{"formula": "SrLa2Te2F4", "sg": "I4/mmm, tetragonal", "case": "ε = +2% along [001], all other strain components zero", "xc": "PET-OMat-S (machine-learned potential)", "E_strained − E_unstrained [meV/atom]": 2.625, "σ_uniaxial (tensile > 0) [GPa]": 1.874}
{"formula": "CaGa4O7", "sg": "C2/c, monoclinic", "case": "ε = +2.4% along [100], all other strain components zero", "xc": "MACE-MPA-0 (machine-learned potential)", "E_strained − E_unstrained [meV/atom]": 3.175, "σ_uniaxial (tensile > 0) [GPa]": 3.001}
{"formula": "SrGaSiH", "sg": "P3m1, trigonal", "case": "-1.2% (10-10) biaxial strain", "xc": "SOGGA", "E_strained − E_unstrained [meV/atom]": 2.022, "half-trace of the in-plane stress tensor (compression negative) [GPa]": -1.489}
{"formula": "B2 WMo", "sg": "Pm-3m", "case": "-1% biaxial strain in the (001) plane", "xc": "EAM (force field)", "E_strained − E_unstrained [meV/atom]": 5.324, "half-trace of the in-plane stress tensor (compression negative) [GPa]": -5.377}
{"formula": "ScTiPd6", "sg": "P4/mmm, tetragonal", "case": "(001) biaxial strain, ε∥ = +2%, ε⊥ = 0", "xc": "PET-OMat-S (machine-learned potential)", "E_strained − E_unstrained [meV/atom]": 12.67, "half-trace of the in-plane stress tensor (compression negative) [GPa]": 6.189}
{"formula": "Ba4ZrTaRu2O12", "sg": "R-3m, rhombohedral", "case": "-0.5% (0001) biaxial strain", "xc": "MACE-MPA-0 (machine-learned potential)", "E_strained − E_unstrained [meV/atom]": 0.472, "half-trace of the in-plane stress tensor (compression negative) [GPa]": -1.021}
{"formula": "Ti2PtNiSi2", "sg": "R3m, rhombohedral", "case": "ε = +2.4% along [11-20], all other strain components zero", "xc": "SCAN+rVV10", "E_strained − E_unstrained [meV/atom]": 8.399, "σ_uniaxial (tensile > 0) [GPa]": 7.026}
{"formula": "Zr2Ta3NbN2", "sg": "P4mm, tetragonal", "case": "-0.8% (001) biaxial strain", "xc": "PET-OMat-S (machine-learned potential)", "E_strained − E_unstrained [meV/atom]": 1.714, "half-trace of the in-plane stress tensor (compression negative) [GPa]": -2.234}
{"formula": "zinc-blende InP", "sg": "F-43m", "case": "+4.5% shear strain between [001] and [110]", "xc": "Vashishta (force field)", "E_strained − E_unstrained [meV/atom]": 5.894, "shear stress τ [GPa]": 1.654}
{"formula": "HfCoGe", "sg": "Pnma", "case": "+4.5% biaxial strain in the (010) plane, other dimensions held", "xc": "PET-OMat-S (machine-learned potential)", "E_strained − E_unstrained [meV/atom]": 61.35, "half-trace of the in-plane stress tensor (compression negative) [GPa]": 12.93}
{"formula": "Sn4Si7C", "sg": "Pm, monoclinic", "case": "(010) biaxial strain, ε∥ = +2%, ε⊥ = 0", "xc": "PET-OMAD-S (machine-learned potential)", "E_strained − E_unstrained [meV/atom]": 8.968, "half-trace of the in-plane stress tensor (compression negative) [GPa]": 3.160}
{"formula": "Cd3Hg2Se2Te3", "sg": "Cm, monoclinic", "case": "-0.8% (001) biaxial strain", "xc": "Stillinger-Weber (force field)", "E_strained − E_unstrained [meV/atom]": 1.071, "half-trace of the in-plane stress tensor (compression negative) [GPa]": -0.689}
{"formula": "AuIn2", "sg": "Pnma, orthorhombic", "case": "-3% (001) biaxial strain", "xc": "PBEsol", "remark": "doubtful", "E_strained − E_unstrained [meV/atom]": 11.94}
{"formula": "zircon (ZrSiO4)", "case": "+2% (110) biaxial strain", "xc": "r2SCAN", "E_strained − E_unstrained [meV/atom]": 8.491, "half-trace of the in-plane stress tensor (compression negative) [GPa]": 6.349}
{"formula": "Mg2FeH6", "sg": "Fm-3m, cubic", "case": "applied [110]–[001] shear of +6.75%", "xc": "BLYP", "E_strained − E_unstrained [meV/atom]": 5.373, "shear stress τ [GPa]": 3.394}
{"formula": "Co3Si", "sg": "P63/mmc, hexagonal", "case": "uniaxial strain ε = +3% along [0001]", "xc": "GFN1-xTB (tight binding)", "E_strained − E_unstrained [meV/atom]": 9.235, "σ_uniaxial (tensile > 0) [GPa]": 8.513}